Computed values

Formula & Symmetry & Case & Method & Result \\
\hline
ordered In$_{0.25}$Ga$_{0.75}$P$_{0.75}$As$_{0.25}$ & Amm2, no. 38 & - & HSE06 hybrid DFT & unit-cell parameter a 3.976 angstrom; cell parameter along the b axis 7.963 angstrom; unit cell dimension c 11.27 angstrom; density 4.577 g/cm^3; average nearest-neighbour interatomic distance 2.397 angstrom; shortest As–neighbor distance in the first coordination shell 2.469 angstrom \\
BaSeBr & Immm, no. 71 & uniaxial strain ∥ [010]: -1.5% & r2SCAN meta-GGA & unit-cell parameter a 4.655 angstrom; cell parameter along the b axis 6.094 angstrom; unit cell dimension c 15.57 angstrom; density 4.453 g/cm^3; average nearest-neighbour interatomic distance 2.994 angstrom; shortest Se–neighbor distance in the first coordination shell 2.404 angstrom \\
SnAl$_{2}$Sr$_{3}$Ge & Imm2, no. 44 & - & r2SCAN meta-GGA & unit-cell parameter a 4.366 angstrom; cell parameter along the b axis 4.928 angstrom; unit cell dimension c 19.61 angstrom; density 4.000 g/cm^3; average nearest-neighbour interatomic distance 2.944 angstrom \\
Ba2Zn2BiSbF2 & P4mm & - & r2SCAN meta-GGA & unit-cell parameter a 4.486 angstrom; unit cell dimension c 9.806 angstrom; density 6.514 g/cm^3; average nearest-neighbour interatomic distance 2.717 angstrom \\